First-principles data

Q: What does r2SCAN+D3(BJ) give for RuN4 [P-1] (remark: doubtful: the average over energy may be far from the value at the Fermi level itself, and can even change the other way)?
A: The electronic DOS in a window of about ±0.2 eV centered on the Fermi energy is 0.266 states/eV per atom.

Q: What does r2SCAN-L give for tetragonal FeNaP [P4/nmm] (under 4.5 GPa)?
A: The electronic DOS in a window of about ±0.2 eV centered on the Fermi energy is 0.419 states/eV per atom.

Q: What does GGA-PBEsol give for tetragonal Pd<sub>6</sub>CoFe [P4/mmm]?
A: The electronic DOS in a window of about ±0.2 eV centered on the Fermi energy is 1.309 states/eV per atom, the electron spin polarization in an energy window around E<sub>F</sub> is -61.79 % and the maximum local spin moment is 3.274 μB.

Q: What does vdW-DF give for tetragonal MoFePb<sub>2</sub>O<sub>6</sub> [P4/mmm]?
A: The electronic DOS in a window of about ±0.2 eV centered on the Fermi energy is 0.287 states/eV per atom, the electron spin polarization in an energy window around E<sub>F</sub> is -57.77 % and the maximum local spin moment is 3.517 μB.